Calculated properties

When a surface Zr atom (bonded to 6 O, and to N of the adsorbate; 0.8 Å below the adsorbate-free surface's top heavy atom) beside intact adsorbed SiMe3(NHSiMe3) on clean monoclinic ZrO₂(1̄11) slab (θ = 0.75 nm⁻²) is calculated with r2SCAN on r2SCAN+rVV10 geometries (remark: at best metastable, as a reacted form is lower), the net Bader charge of the zirconium atom in the ground state is 2.64 e and the atoms-in-molecules (AIM) charge on Zr with the core vacancy present and its charge counted is 2.68 e.